Compound  System  Theory  Result
transition state for the gas-phase protolysis reaction Mo(NH₂)₂F₄ + NH₃ → Mo(NH₂)₃F₃ + HF  on the singlet potential energy surface  ωB97X-D3(BJ)  length of the breaking Mo–F bond 2.63 Å; Mayer bond order (MBO) of the Mo–F bond being broken 0.26; length of the breaking H–N bond 1.41 Å; Mayer bond order (MBO) of the H–N bond being broken 0.30; d(Mo–N) of the forming bond 2.10 Å; MBO(Mo···N) for the bond being formed 0.89
reactant complex of the gas-phase ligand exchange MoO2F2 + Al(N(CH3)2)3 → MoO2(N(CH3)2)F + Al(N(CH3)2)2F  multiplicity: singlet  ωB97X-D3(BJ)  Mo–F distance (bond broken in the reaction) 1.88 Å; Mayer bond order (MBO) of the Mo–F bond cleaved during the reaction 0.83; Al–N distance (bond broken in the reaction) 1.97 Å; Mayer bond order (MBO) of the Al–N bond cleaved during the reaction 0.54; Mo–N separation for the bond created by the reaction 2.14 Å; Mayer bond order for the molybdenum–nitrogen bond established in the course of the reaction 0.68
precursor complex for the gas-phase MoF₅ + SiF₂ → Mo(SiF₃)F₄ insertion  in the doublet electronic state  ωB97X-D3(BJ)  Mo–F distance (bond broken in the reaction) 2.08 Å; Mayer bond order (MBO) of the Mo–F bond cleaved during the reaction 0.40; Mo–Si separation for the bond created by the reaction 3.11 Å; Mayer bond order for the molybdenum–silicon bond established in the course of the reaction 0.06; Si–F separation for the bond created by the reaction 1.88 Å; Mayer bond order for the silicon–fluorine bond established in the course of the reaction 0.53